DFT results

According to PBEsol, In substituting for Pt in Pt3Al (Pm-3m) (1 in 24) has a ΔE_sub of -0.15 eV. At the PBEsol level, germanium at the carbon position (Ge_C) (site 3 of 5) in Nb2Si3C5 (P3m1, #156) (1 in 20) shows a ΔE_sub of 2.44 eV. According to PET-OMat-S+D3(BJ) (machine-learned potential), copper at the tantalum position (Cu_Ta) in beta-TaNO (P2_1/c, #14) (1 in 8) has a ΔE_sub of 9.72 eV. According to HSE06, zirconium at the cadmium position (Zr_Cd) in chalcopyrite CdSiAs2 (I-42d, #122) (1 in 8) has a ΔE_sub of 0.68 eV. According to GAM, calcium at the potassium position (Ca_K) in KCuBi2S4 (P2_1, #4) (1 in 4) (remark: doubtful: it includes the strain energy of another functional's geometry) has a ΔE_sub of 0.12 eV. According to PBEsol, silicon at the aluminum position (Si_Al) in ZrPt3Al2 (P6_3/mmc, #194) (1 in 12) has a ΔE_sub of 0.67 eV. At the HSE06 level, gallium at the germanium position (Ga_Ge) (next to 3 Hf and 6 Rh) in HfRhGe (P31m, #157) (1 in 9) shows a ΔE_sub of 0.10 eV. At the WC level, oxygen at the fluorine position (O_F) (4-fold site) in Rb2KMnF6 (I4/m, #87) (1 in 18) (remark: doubtful: it includes the strain energy of another functional's geometry) shows a ΔE_sub of 1.84 eV.